First-principles data

When a (11-2) slab of Au4MgZr (C2/m) is calculated with the study of adsorption in HSE06+D4 (starting from r2SCAN's structures), the adsorption energy of hydrogen from HSE06 with the D4 dispersion correction is -0.35 eV, the adsorption energy of sulfur from HSE06 with the D4 dispersion correction is -1.75 eV and the E_ads(H) − E_ads(S) (HSE06+D4) is 1.40 eV. When a (110) slab of chalcopyrite GaLiTe2 (I-42d) is calculated with r2SCAN, the IP is 5.83 eV. We ran r2SCAN on ordered Mg0.5Cd0.25Zn0.25S (Pmn2_1) and found that its calculated minimum direct energy gap is 3.00 eV. We ran r2SCAN on a (010) slab of Ba17Cr12S36Sr (C2) (remark: perhaps lowered by a distortion) and found that its surface energy per unit area is 0.68 J/m2.